Simulation summary

Calculations on gaseous Sn(NMe2) (name: (dimethylamido)tin) with ωB97M-V without VV10//ωB97X-D3(BJ) yield a dipole moment of 0.78 D.
With r2SCAN+rVV10//rev-vdW-DF2, we obtain for the reaction CH2CH* → C2H2* + H* on Ru(10-11) (remark: not checked against measurements) a reaction energy (each species adsorbed separately) of -0.77 eV.
With GGA-PBEsol, we obtain for interstitial Si in Hf2Si in I4/mcm (remark: the same calculation in r2SCAN missed its lab check on diffusion in compounds; a lower path may exist) a migration barrier (in the basal plane) of 1.62 eV, an activation energy of diffusion, formation plus migration (in the basal plane, stoichiometric crystal at 300 °C) of 6.13 eV and a migration barrier counted from the lowest metastable state on its path (in the basal plane) of 1.62 eV.
With binary-encounter-Bethe (BEB) theory on Hartree-Fock orbitals with an ωB97M-V threshold, we obtain for gaseous ZrF2(OH) (name: difluoro(hydroxo)zirconium) (remark: not checked against measurements; Hartree-Fock's electronic state may differ from DFT's) an electron-impact ionization rate coefficient (Maxwellian electrons, kT = 2 eV) of 3.4e-16 m³/s, an electron-impact ionization rate coefficient (Maxwellian electrons, kT = 3 eV) of 1.8e-15 m³/s, an electron-impact ionization rate coefficient (Maxwellian electrons, kT = 5 eV) of 9e-15 m³/s and an electron-impact ionization rate coefficient (Maxwellian electrons, kT = 10 eV) of 4.4e-14 m³/s.
With HSE, we obtain for oxygen vacancy near the a-Al2O3/a-In3GaZn2O8 interface (2.4 Å into the amorphous In3GaZn2O8 from interface 2, total charge +2, reaction: H in the O vacancy + H on a nearby anion → the vacancy + H2) (remark: one path at one site in one model; not checked against measurements) a forward barrier of 1.12 eV, a reverse barrier of 0.38 eV and a reaction energy (final less initial state) of 0.74 eV.
Calculations on tetragonal HfO2 (P42/nmc) (ε_xx = ε_yy = 0% referred to the polar phase's (001) plane, this phase's own lowest-energy orientation) with LDA (remark: the same calculation in r2SCAN+rVV10 missed its lab check; functionals disagree widely) yield a mean static permittivity (at fixed strain) of 66.6, a static permittivity normal to the film (at fixed strain, with its fourfold axis in the film's plane) of 93.1, a lowest principal static permittivity (at fixed strain) of 17.7, a middle principal static permittivity (at fixed strain) of 89.1 and a highest principal static permittivity (at fixed strain) of 93.1.
Calculations on the reaction HfCp(NMe2)3 → C11H22HfN3* + H* (by C-H scission; HfCp(NMe2)3 = (cyclopentadienyl)tris(dimethylamido)hafnium) at a full inhibitor layer of 3-hexyne (bound by hexyne → C6H9* + ½ H2; 2.7 per nm²) on bare Cu(111) (1.48 nm² cell, gas at 10 Pa) with transition-state theory on rev-vdW-DF2//r2SCAN+rVV10 (remark: not checked against measurements; a product has no bond to the surface, and might desorb; an unconfirmed saddle; assumes that the H is carried off; the inhibitors move aside, over an unknown barrier; with estimated vibrations) yield a log10 of the net rate per site in s⁻¹, ignoring competing reactions (150 °C) of -13.9, a log10 of the net rate per site in s⁻¹, ignoring competing reactions (250 °C) of -11.8 and a log10 of the net rate per site in s⁻¹, ignoring competing reactions (350 °C) of -10.3.
With harmonic transition-state theory on rev-vdW-DF2, we obtain for Co(CO)(NO)_ads → Co(NO)_ads + CO_ads on the Co/Si-terminated (100) face of CoSi (areal density of preadsorbed Si = 15.4 nm⁻²) (surface cell area 1.17 nm²) (remark: this method missed its lab check on clean surfaces' barriers; the surface itself rearranges) a log10 of the backward rate constant in s⁻¹ (300 °C, per site at unit coverages) of 5.3.
Calculations on interstitial O at the coincidence interface of NiAl(110) with bcc Ta(110) (areal solute density 1/0.70 nm⁻², commensurate 2:3 surface cells, θ = 0°, ε(Ta) = 0.1%, 0.1%) with r²SCAN (remark: not checked against measurements; an idealized interface, with no sites tried inside the Ta; the conductor would break within itself first) yield a free-surface segregation energy from an interstitial site in bulk NiAl (negative if bound) (solute on the Ta fracture surface) of -4.74 eV.
With r2SCAN+rVV10, we obtain for polar orthorhombic ZrO2 (space group 29) with cation-site Sc at 6.25% and compensating O vacancies on 1.56% of the O sublattice ((001) thin film, -3% epitaxial strain, one Zr30Sc2O63 SQS supercell, lowest unconstrained path found for ferroelectric switching of 32 f.u.) a volume per cation site (at the transition state) of 32.67 Å³ and a calculated band gap (at the transition state) of 3.9 eV.
Calculations on cleavage along a (111) plane doped with S at Al sites in Al (aluminum) in Fm-3m, cubic (S areal density 3.63 nm⁻², i.e. 1 per 4 in-plane primitive cells, uncharged cell, interlayer spacing 2.30 Å at the cut) with r2SCAN+rVV10 on r2SCAN geometries (remark: the same calculation in r2SCAN missed its lab check) yield a change in the relaxed work of separation per S atom (its segregation energy from the crystal to the new surface, negative if it embrittles) of -1.68 eV and a relative change in the relaxed work of separation (from the pure crystal's) of -44.4 %.
With transition-state theory with Eckart tunneling on PBE0-D3(BJ)//ωB97X-D3(BJ), we obtain for the protolytic elimination of CH4 from Si(CH3)4 + HCOOH to form Si(CH3)3(OCHO) in the gas phase (remark: the same calculation in ωB97M-V missed its lab check on rates) a log10 of the rate constant in cm³ molecule⁻¹ s⁻¹ (100 °C, high-pressure limit) of -37.0, a log10 of the rate constant in cm³ molecule⁻¹ s⁻¹ (200 °C, high-pressure limit) of -32.3, a log10 of the rate constant in cm³ molecule⁻¹ s⁻¹ (300 °C, high-pressure limit) of -29.1 and a log10 of the rate constant in cm³ molecule⁻¹ s⁻¹ (400 °C, high-pressure limit) of -26.9.
Calculations on Ni/Si-terminated NiSi(111) with additional Ni adatoms on top (surface cell area 1.16 nm²) with rev-vdW-DF2 (remark: not checked against measurements; the surface itself rearranges; at best metastable in rev-vdW-DF2; may be far too high, as forms that rebuild the surface were set aside) yield a mean formation energy per adsorbate (18.1 per nm², against Ni(s)) of -0.02 eV and a mean formation energy per adsorbate (23.3 per nm², against Ni(s)) of 0.04 eV.
With GGA-PBEsol, we obtain for off-center substitutional H at the Ru site in RuSi (ruthenium monosilicide) in Pm-3m, cubic (remark: not checked against measurements) a formation energy relative to that of H's most stable site (extreme Ru-rich limit, where a native defect costs no energy) of 1.66 eV, a formation energy relative to that of H's most stable site (extreme Si-rich limit, where a native defect costs no energy) of 0.00 eV and a formation energy relative to that of H's most stable site (chemical potentials midway between their two extremes) of 0.11 eV.
With r²SCAN, we obtain for an O atom (bonded to 2 In, 1 Ga and 1 Zn; 2.95 Å from the defect) at an O vacancy holding one H (charge +1; as H on metal; the missing O was bonded to 2 In and 1 Ga; nearest metals Ga at 1.9 Å, In at 2.1 Å, In at 2.5 Å, Ga at 3.3 Å and In at 3.7 Å) in a-InGaZnO4 (low density, 4.75 g/cc) (remark: not checked against measurements; a learned potential made the glass; without the cell's charged background, about 0.2 eV higher per unit of positive charge; with the core hole its sign may differ) an initial-state O 1s binding-energy shift (relative to its element's mean in the defect-free film) of 0.77 eV and an initial-state O 1s binding-energy shift (relative to the same atom without the defect) of 0.33 eV.
Calculations on the reaction Co(acac)3* → Co(acac)2* + acac* on Al/Co-terminated CoAl(110) (acac: acetylacetonate) with r2SCAN+rVV10//rev-vdW-DF2 (remark: this method puts whole depositions too far uphill; the slab's lower magnetic state isn't used) yield a reaction energy (each species adsorbed separately) of -1.53 eV.
Calculations on the band of the N-H stretch of hydrogen-bonded NH3 bonded to Ga (the 2nd highest in wavenumber of 3 such; 3 modes per cell) on GaN(0001) with NH3 on one quarter of the topmost Ga atoms and NH2 on all the others (cell area 1.0 nm²) with rev-vdW-DF2 (remark: the slab has an unscreened polarization field) yield a harmonic wavenumber (intensity-weighted mean) of 3022 cm-1.
With harmonic transition-state theory on optB88-vdW//rev-vdW-DF2, we obtain for SiH2CH2CHCH2_ads → SiHCH2CHCH2_ads + H_ads on silicon-terminated CoSi2(111) (remark: the same calculation in rev-vdW-DF2 missed its lab check on barriers) a log10 of the forward rate constant in s⁻¹ (200 °C) of 10.4, a log10 of the forward rate constant in s⁻¹ (300 °C) of 10.9, a log10 of the forward rate constant in s⁻¹ (400 °C) of 11.2 and a log10 of the backward rate constant in s⁻¹ (300 °C, per site at unit coverages) of 8.8.
With ωB97M-V//ωB97X-D3(BJ), we obtain for gaseous Se(iPr)Cl (name: chloro(isopropyl)selenium) a change in the cation's energy on relaxing from the neutral's geometry of -0.10 eV and a change in the anion's energy on relaxing from the neutral's geometry of -1.41 eV.
With r2SCAN on r2SCAN+rVV10 geometries, we obtain for the reaction Si-O + H2 → Si-H + H-O of one molecule with one Si-O bond in organosilicate glass (SiCOH) with 25% of its bridges as Si-CH2-Si (Si32C16O48H32 model) (attack at the Si of one SiO4 unit, 1.63 Å bond taken as typical, leaving O shared by 2 Si with a bridging angle of 128°) (remark: the same calculation in r2SCAN+rVV10 missed its lab check on reaction energies; the glass is a bond-switching model) a reaction energy (from the free gas and the empty glass, negative if favourable) of 1.98 eV.
Calculations on La replacing Mo at the peak of the γ-surface path for a 1/2[11-1] displacement on (112) in Mo (molybdenum) in Im-3m, cubic with r²SCAN (remark: not checked against measurements) yield a segregation energy (on the site nearest the fault plane, negative if bound) of -1.630 eV.
With ωB97M-V/SMD//B3LYP-D4 with no outer waters, we obtain for aqueous [CrO3(OH)]⁻ (tetrahedral, singlet) a HOMO energy of -10.378 eV, a LUMO energy (may be a diffuse state) of -0.309 eV, a continuum solvation energy of -266.2 kJ/mol and a dipole moment (about the center of mass) of 3.33 D.
With ωB97M-V//ωB97X-D3(BJ), we obtain for the unimolecular decomposition of isolated AgBr⁺ to Ag and Br⁺ (remark: not checked against measurements; includes a large, rough spin-orbit shift) a dissociation energy at 0 K of 5.38 eV.
With HSE, we obtain for Ti on Te's site in free-standing monolayer 2H-MoTe2 (remark: a lower bound, as the guest's own compounds aren't counted; not checked against measurements) a formation energy when neutral (Mo-rich, with Ti from hcp Ti) of 1.44 eV and a formation energy when neutral (Te-rich, with Ti from hcp Ti) of 1.94 eV.